First-principles data

| formula | symmetry | case | functional | remark | result |
|---|---|---|---|---|---|
| NiSi | Pnma, no. 62 | - | PBEsol + defect scattering theory | not checked against measurements; this defect holds the excess only above a site fraction of about 2e-08 at 400 °C | off-stoichiometry residual resistivity coefficient per at.% Ni excess, for Ni atoms occupying Si sites at low defect concentration 9.96 micro-ohm cm |
| Al₃Ni₅ | Cmmm, no. 65 | with b the longer of the a and b axes | PBEsol + defect scattering theory | not checked against measurements | residual resistivity per at.% excess Ni in the dilute limit, with Ni_Al antisites at the 2b Al site 11.2 micro-ohm cm; residual resistivity per at.% excess Al in the dilute limit, with Al_Ni antisites at the 2a Ni site 22.1 micro-ohm cm |